Calculated properties

Crystal; Space group; Case; observed; Functional; Remark; Result
O at the Σ7 (213̄0)[0001] STGB in hcp Ru; -; 1.64 solute atoms per nm²; -; PBEsol; the same calculation in r2SCAN missed its lab check; segregation energy from its most stable site in bulk Ru (negative if bound) (most stable site) -2.14 eV
clean (110) facet of W; -; "MoCl5 adsorbed on a full inhibitor layer of pentanenitrile (bound by BuCN → C5H8N* + ½ H2; 2.7 per nm²), 1.48 nm² cell, gas at 10 Pa"; -; transition-state theory on optB88-vdW//r²SCAN+rVV10; "not checked against measurements; with estimated vibrations"; log10 of the equilibrium fractional coverage by the intact molecule, ignoring reactions (400 °C) -2.1
(2×1) reconstruction of clean Si(001); -; band of the antisymmetric deformation of SiH3 bonded to Sn (2 modes per cell) at the reacting site after the step SiH4(g) → SiH3* + H* (at the two atoms of one dimer (bare Si and bare Sn)), 2.4 nm² cell; -; rev-vdW-DF2; the product may have lower forms; harmonic wavenumber (intensity-weighted mean) 905 cm-1
one Cu atom on free-standing pristine monolayer InSe; -; where it lands, in a periodic sheet of 64 atoms; -; HSE06+rVV10 on r²SCAN+rVV10 geometries; the spin state depends on the k-mesh; "highest filled level relative to the vacuum (on the atom's side) -4.30 eV; lowest empty level relative to the vacuum (on the atom's side) -4.14 eV"
the reaction MoBr4(g) + 1/2 Si2H6(g) → Mo(s) + SiBr4(g) + 3/2 H2(g); -; -; -; rev-vdW-DF2; this method missed its lab check, putting depositions too far uphill; "electronic reaction energy -2.23 eV; reaction free energy with each gas at 1 bar (200 °C) -2.54 eV; reaction free energy with each gas at 1 bar (300 °C) -2.59 eV; reaction free energy with each gas at 1 bar (400 °C) -2.65 eV"
amorphous In-Zn mixed oxide with a molar In-to-Zn ratio of 5:1; -; "O atom (neighbours In at 2.03 Å (which has 4 O), In at 2.15 Å (5 O), In at 2.26 Å (6 O); 2.08 Å from the defect) at an O vacancy holding one H (charge 0; as H on metal; the missing O was bonded to 3 In and 1 Zn; nearest metals Zn at 2.1 Å, In at 2.1 Å, In at 2.2 Å, In at 2.4 Å and In at 3.4 Å)"; -; HSE06 on r²SCAN geometries; "not checked against measurements; a learned potential made the glass; it may ionize in a larger cell; this form is never the stable one in HSE06"; "isotropic ¹⁷O hyperfine coupling -38.8 MHz; principal ¹⁷O hyperfine value (smallest in size) -25.1 MHz; principal ¹⁷O hyperfine value (middle in size) -25.4 MHz; principal ¹⁷O hyperfine value (largest in size) -65.8 MHz"
O₃(ads) → O₂(ads) + O(ads) on the Ir(211) surface; -; -; -; r²SCAN+rVV10//rev-vdW-DF2; "the same calculation in rev-vdW-DF2 missed its lab check; it probably has a faster way to split; no saddle, as the path falls straight to the products"; energy of the proposed path's top relative to the gas-phase reactant -3.92 eV
oxygen interstitial close to the amorphous HfO₂/amorphous In₃GaZn₂O₈ interface; -; 0.4 Å into the amorphous In3GaZn2O8 from interface 1, bonded to 1 Hf + 1 O + 2 Zn at charge 0, bonded to 2 In + 2 Zn at charge -2; -; TASK; "one site in one model; not converged with the cell's size; the same calculation in HSE06 missed its lab check"; effective correlation energy U (charge -1) -0.65 eV
Cu atom dissolved interstitially in amorphous As₂Se₃; -; charge -1, Fermi level at mid-gap, mean over cells' lowest sites; -; DD-PBE0 on r²SCAN geometries; "not checked against measurements; a learned potential made the glass; the guest binds to a flaw of the glass in some cells"; solution energy (against a free Cu atom) -3.43 eV
gaseous HfCl2(NH3)⁻; -; doublet, anion of: amminedichlorohafnium; -; ωB97X-D3(BJ); -; Hirshfeld spin population on the ammine ligand 0.01
the reaction CH3NH2* → CH3* + NH2* on Ni/Si-terminated NiSi(111); -; -; -; optB88-vdW//rev-vdW-DF2; the same calculation in rev-vdW-DF2 missed its lab check; "activation barrier from the adsorbed reactant 1.64 eV; energy of the transition state relative to the gas-phase reactant 0.19 eV"
hexagonal HfRe₂; P6₃/mmc; -; a = 5.239, c = 8.584 Å (C14); r²SCAN; -; "lattice constant a 5.247 Å; lattice constant c 8.605 Å"
wurtzite GaN with Be on 25% of the cation sites and Si on 25% of the cation sites; -; stress-free, one quasi-random Ga24Be12Si12N48 cell; -; r²SCAN; not checked against measurements; "static permittivity perpendicular to c (at fixed strain) 9.99; static permittivity along c (at fixed strain) 10.81"
clean Si(001)-2×1; -; reaction AsH3(g) → AsH2* + H* (dissociative adsorption) at neighbouring atoms of two dimers in one row (bare Ge and bare Ge), 2.36 nm² cell; -; rev-vdW-DF2//r²SCAN+rVV10; "r2SCAN+rVV10 missed its lab check on barriers; a state with two lone dangling bonds may have a lower, spin-polarized form"; "activation barrier (from the adsorbed state) 0.45 eV; transition-state energy (relative to the separated reactants) -0.25 eV; reverse barrier 0.99 eV"
aqueous conversion of [Fe(C3H6NO3)(H2O)4]²⁺ (octahedral, sextet, ligand bound by 1 alcohol O and 1 carboxyl O, protonated at amine N) to [Fe(C3H7NO3)(OH)(H2O)4]²⁺ (octahedral, sextet, ligand bound by 1 carboxyl O, protonated at alcohol O and amine N); -; "balanced by liquid water; ligand, in any protonation state: L-serinate"; -; ωB97M-V/SMD//B3LYP-D4 with 12 explicit outer waters and a learned potential's vibrations; "not checked against measurements; unsure by about 10 kJ/mol"; standard Gibbs energy change at 25 °C 17.0 kJ/mol
the reaction SiH3SiH* → SiH3* + SiH* on Ru/Si-terminated CsCl-type RuSi(110); -; -; -; harmonic transition-state theory on r²SCAN+rVV10//rev-vdW-DF2; "the same calculation in rev-vdW-DF2 missed its lab check on barriers; a bond is so stretched that an adsorbate may be little more than its pieces"; "log10 of the forward rate constant in s⁻¹ (200 °C) 5.7; log10 of the forward rate constant in s⁻¹ (300 °C) 7.0; log10 of the forward rate constant in s⁻¹ (400 °C) 7.9"